First-principles data

ScSnIO6 in P312, #149, -1.2% biaxial strain in the (0001) plane / GGA-PBEsol (remark: doubtful) / ε∞ (isotropic average) 6.098 / orientationally averaged refractive index in the long-wavelength limit 2.469